CaPd2Sn (P63/mmc), (10-10) surface, 3.9 Å film; vdW-DF-C09 (remark: doubtful: it includes the strain energy of another functional's geometry); surface energy per unit area 1.51 J/m2
TiIrZn2 (F-43m), (110) face, thickness t = 6.5 Å; optB88-vdW (remark: doubtful: it includes the strain energy of another functional's geometry); surface energy per unit area 1.60 J/m2
Pd3CuIn2 (P4/mmm), (110) surface, 9.2 Å film; DFT (PBEsol); surface energy per unit area 1.05 J/m2
TiVInC (P63mc), (11-20) surface, 6.1 Å film; MACE-MPA-0 (machine-learned potential); surface energy per unit area 2.04 J/m2
RuB (Immm), (010) face, thickness t = 7.4 Å; r²SCAN+SOC; surface energy per unit area 3.24 J/m2
RuRh3 (P63/mmc), (10-10) surface, 9.3 Å film; r²SCAN+rVV10 (remark: doubtful: it includes the strain energy of another functional's geometry); surface energy per unit area 2.82 J/m2
Mg2Zn3Se2Te3 (R3m), (11-20) face, thickness t = 4.3 Å; MACE-MPA-0+D3(BJ) (machine-learned potential); surface energy per unit area 0.39 J/m2
CrRu3 (P-6m2), (11-20) face, thickness t = 8.0 Å; SevenNet-l3i5 (machine-learned potential); surface energy per unit area 2.40 J/m2
Rb2CuAuCl2Br4 (I4/mmm), (100) face, thickness t = 11.1 Å; r²SCAN+SOC (remark: doubtful: it includes the strain energy of another functional's geometry); surface energy per unit area 0.15 J/m2
Pt2NiCuAl6 (Cm), (010) surface, 6.2 Å film; DFT (PBEsol); surface energy per unit area 1.58 J/m2
CsMgTlTe2 (C2/m), (010) surface, 4.7 Å film; DFT (PBEsol); surface energy per unit area 0.23 J/m2
Ba2SrSb2 (P-3m1), (10-11) face, thickness t = 12.3 Å; DFT (LDA) (remark: doubtful: it includes the strain energy of another functional's geometry); surface energy per unit area 0.51 J/m2
ZrNi3Zn2 (P-3m1), (10-10) face, thickness t = 3.6 Å; DFT (r2SCAN); surface energy per unit area 1.85 J/m2
In2SnS (I-42d), (110) surface, 4.4 Å film; PET-OMat-S (machine-learned potential); surface energy per unit area 0.23 J/m2
Hg2ZnSeTe2 (Cm), (010) face, thickness t = 6.6 Å; MS1 (remark: doubtful: it includes the strain energy of another functional's geometry); surface energy per unit area 0.18 J/m2
La3Cu2Zn (P4/mmm), (110) surface, 5.1 Å film; HISS (remark: doubtful: it includes the strain energy of another functional's geometry); surface energy per unit area 0.84 J/m2
VCr (Fd-3m), (111) surface, 10.0 Å film; MS-B86bl (remark: doubtful: it includes the strain energy of another functional's geometry); surface energy per unit area 3.39 J/m2
NiSnBi (R-3m), (11-20) face, thickness t = 8.5 Å; DFT (LDA) (remark: doubtful: it includes the strain energy of another functional's geometry); surface energy per unit area 1.02 J/m2
Ta4NbW (P4/mmm), (110) face, thickness t = 9.2 Å; r²SCAN+SOC; surface energy per unit area 2.62 J/m2
Sr2NF (Fd-3m), (001) face, thickness t = 13.2 Å; hybrid DFT (HSE06); surface energy per unit area 0.49 J/m2
BaNb2O6 (C2/m), (010) face, thickness t = 7.8 Å; MACE-MPA-0 (machine-learned potential); surface energy per unit area 0.56 J/m2
NiTa2O6 (P42/mnm), (001) surface, 4.5 Å film; hybrid DFT (HSE06); surface energy per unit area 2.86 J/m2
V2Ru (P-3m1), (10-10) face, thickness t = 10.9 Å; r²SCAN+D3(BJ)-ATM+SOC; surface energy per unit area 3.52 J/m2
VPt7 (I4/mmm), (100) face, thickness t = 9.7 Å; hybrid DFT (HSE06) (remark: doubtful: it includes the strain energy of another functional's geometry); surface energy per unit area 2.15 J/m2